L12 FePd3 in Pm-3m, P = 10 GPa | rev-vdW-DF2 | electronic DOS in a window of about ±0.2 eV centered on the Fermi energy 1.026 states/eV per atom | average vF 2.809 10⁵ m/s | spin polarisation of the electronic states near the Fermi level -53.61 % | largest single-site spin moment (m_max) 3.187 Bohr magnetons [observed: FePd3 (Pm-3m) at ambient pressure: ordered moment = 3 μB (for Fe, atomically ordered, neutron diffraction)]
Cd3Hg2Zn2S7 in R3m | DFT (PBEsol) | formation energy per atom -0.54 eV atom⁻¹
Mg2Y3Li in P4/mmm | DFT (PBEsol) | frequency of the lowest Γ-point optical mode (negative values denote imaginary frequencies) 79.14 cm^-1
orthorhombic WCoPt in Imm2 | DFT (PBEsol) (remark: without LO-TO splitting) | highest-frequency Γ mode without LO–TO splitting 233 cm^-1
cubic CuAu3I4 in P-43m | N12 | compression modulus 38 GPa
monoclinic AuAg2 in C2/m, under biaxial strain of -1.5% in the (001) plane | DFT (r2SCAN) (remark: without LO-TO splitting) | highest-frequency Γ mode without LO–TO splitting 164 cm^-1
delta′-NbN in P63/mmc, -1.6% uniaxial strain along [0001] | r2SCAN+rVV10 | electronic DOS in a window of about ±0.2 eV centered on the Fermi energy 0.185 states/eV per atom | average vF 4.864 10⁵ m/s | strain energy 5.440 meV/atom | uniaxial normal stress (compression negative) -9.895 GPa
trigonal Sr2PI in P-3m1 | hybrid DFT (HSE06) | computed lowest direct band-gap energy E_dir 2.272 eV
tetragonal BaAuCdGe2 in I-4m2 | PET-OMat-S (machine-learned potential) | frequency of the lowest Γ-point optical mode (negative values denote imaginary frequencies) 29.24 cm^-1
MgGeN2 in R-3m, -2% biaxial strain in the (10-10) plane | DFT (r2SCAN) | strain energy 12.70 meV/atom | mean in-plane stress σ∥ (positive = tensile) -10.69 GPa
rhombohedral B5Bi2As2Sb in R3m | DFT (PBEsol) | hole effective mass (harmonic mean over directions) 0.185 m_0 | G_Hill 84.26 GPa | Young's modulus E in the Hill approximation 199.1 GPa | elastic stiffness c11 222.8 GPa | elastic stiffness c12 47.83 GPa
hexagonal Hf2CrN in P63/mmc | DFT (LDA) (remark: not the ground state) | electronic DOS in a window of about ±0.2 eV centered on the Fermi energy 0.735 states/eV per atom | spin polarisation of the electronic states near the Fermi level -30.17 % | largest single-site spin moment (m_max) 1.457 Bohr magnetons